First-principles data

Calculations on AuGaSn (Cmc2_1) with hybrid DFT (HSE06) yield a calculated band gap E_g of 0.00 eV.
Calculations on ZrWGe (Pnma) with DFT (r2SCAN) yield a real relative permittivity (n² − k²) at 633 nm of 5.3 and an ε″(633 nm) of 20.
With DFT (r2SCAN), we obtain for Pt5GeAs (P4/mmm) a compression modulus of 202 GPa.
Calculations on Zr9Re4P (P63/mmc) with DFT (r2SCAN) yield a density of states at the Fermi level with spin-orbit coupling of 0.94 per eV per atom.